We ran r²SCAN+rVV10 on RuRhCo2 in Cmmm, No. 65 (-0.8% (001) biaxial strain) (remark: doubtful) and found that its energy relative to the unstrained cell is 1.954 meV/atom and its mean in-plane stress, positive in tension is -2.933 GPa.

We ran MACE-MPA-0 (machine-learned potential) on Ga2AlInAs3Sb in Pmm2 (-1.5% biaxial strain in the (010) plane) and found that its energy relative to the unstrained cell is 3.858 meV/atom and its mean in-plane stress, positive in tension is -1.568 GPa.

We ran Tersoff (force field) on 3C-SiC (-1% (001) biaxial strain) and found that its energy relative to the unstrained cell is 2.750 meV/atom and its mean in-plane stress, positive in tension is -4.298 GPa.

When rocksalt AgCl (+2.4% (111) biaxial strain) is calculated with DFT (r2SCAN), the energy relative to the unstrained cell is 1.860 meV/atom and the mean in-plane stress, positive in tension is 0.661 GPa.

We ran PET-OMat-S+D3(BJ) (machine-learned potential) on BaLaBiCl8 in C2, No. 5 ([010] axis strained by +2%, remaining dimensions unchanged) and found that its energy relative to the unstrained cell is 2.502 meV/atom and its uniaxial stress, positive in tension is 1.497 GPa.

We ran DFT (PBEsol) on GeSi2O6 in C222, No. 21 (+2% (100) biaxial strain, out-of-plane dimension fixed) and found that its energy relative to the unstrained cell is 8.676 meV/atom and its mean in-plane stress, positive in tension is 4.821 GPa.

We ran DFT (r2SCAN) on berthierite (FeSb2S4) in Pnma (-1.6% uniaxial strain along [100]) (remark: doubtful) and found that its energy relative to the unstrained cell is 1.063 meV/atom and its uniaxial stress, positive in tension is -1.052 GPa.

When HfVN2F2 in Pm, No. 6 ([100]–[010] shear strain: +1.5%) is calculated with PET-OMat-S (machine-learned potential), the energy relative to the unstrained cell is 0.746 meV/atom and the shear stress is 0.653 GPa.

When Zr3NbTi4Si8 in Pmm2, No. 25 (+2.4% (010) biaxial strain) is calculated with PET-MAD-S 1.6 (machine-learned potential), the energy relative to the unstrained cell is 9.096 meV/atom and the mean in-plane stress, positive in tension is 3.171 GPa.

We ran PET-OMAD-S (machine-learned potential) on Hf3Al3C5 in P6_3/mmc, No. 194 (+1% (0001) biaxial strain) and found that its energy relative to the unstrained cell is 3.421 meV/atom and its mean in-plane stress, positive in tension is 4.603 GPa.

We ran DFT (PBE) on NaAgO in I4/mmm, No. 139 ([001] axis strained uniaxially by +2%) and found that its energy relative to the unstrained cell is 1.142 meV/atom and its uniaxial stress, positive in tension is 1.122 GPa.

We ran GFN1-xTB (tight binding) on SiGe in Ama2 (-0.8% uniaxial strain along [100]) and found that its energy relative to the unstrained cell is 0.527 meV/atom and its uniaxial stress, positive in tension is -0.904 GPa.

We ran PET-MAD-S 1.6 (machine-learned potential) on YSc2In2N5 in R3m (+2% biaxial strain in the (0001) plane) and found that its energy relative to the unstrained cell is 12.32 meV/atom and its mean in-plane stress, positive in tension is 7.690 GPa.

We ran PET-OMat-S (machine-learned potential) on fluorite-type SrF2 (+1% (110) biaxial strain, out-of-plane dimension fixed) and found that its energy relative to the unstrained cell is 1.574 meV/atom and its mean in-plane stress, positive in tension is 1.463 GPa.

When ordered Ge0.625Si0.375 in P3m1, No. 156 ([11-20] axis strained uniaxially by -1.6%) is calculated with GFN1-xTB (tight binding), the energy relative to the unstrained cell is 2.102 meV/atom and the uniaxial stress, positive in tension is -1.764 GPa.

When LaLuO3 in C2/m, No. 12 ([010] axis strained by +1.5%, remaining dimensions unchanged) is calculated with DFT (PBE), the energy relative to the unstrained cell is 1.832 meV/atom and the uniaxial stress, positive in tension is 2.911 GPa.

When Fe2CoPd in P4/mmm, No. 123 (-3.6% (001) biaxial strain) is calculated with PET-OMat-S (machine-learned potential), the energy relative to the unstrained cell is 9.934 meV/atom and the mean in-plane stress, positive in tension is -3.101 GPa.

We ran PET-OMat-S (machine-learned potential) on Ni3In2Sb2 in C2/m (+1.5% biaxial strain in the (001) plane) and found that its energy relative to the unstrained cell is 3.472 meV/atom and its mean in-plane stress, positive in tension is 1.982 GPa.

When B2 NiAl in Pm-3m (-1.6% biaxial strain in the (111) plane) is calculated with EAM (force field), the energy relative to the unstrained cell is 6.865 meV/atom and the mean in-plane stress, positive in tension is -6.220 GPa.

When Ge6SeTe5 in Cm (-1% biaxial strain in the (001) plane) is calculated with DFT-LDA, the energy relative to the unstrained cell is 1.210 meV/atom and the mean in-plane stress, positive in tension is -0.755 GPa.

When GdInN2 in R-3m, No. 166 (+2% (0001) biaxial strain) is calculated with PET-OMat-S (machine-learned potential), the energy relative to the unstrained cell is 10.70 meV/atom and the mean in-plane stress, positive in tension is 5.906 GPa.

We ran DFT (PBE) on NaLiNb2O6 in R3 (+1.5% biaxial strain in the (0001) plane, other dimensions held) and found that its energy relative to the unstrained cell is 2.773 meV/atom and its mean in-plane stress, positive in tension is 2.831 GPa.

We ran SevenNet-0 (machine-learned potential) on a sheet of TaS2 (+1% biaxial strain in its plane) and found that its energy relative to the unstrained cell is 1.769 meV/atom and its mean in-plane stress, positive in tension is 0.836 N/m.

We ran DFT-LDA on Sn2OH2 in C2/m, No. 12 (+0.75% (010) biaxial strain) and found that its energy relative to the unstrained cell is 0.427 meV/atom and its mean in-plane stress, positive in tension is 0.589 GPa.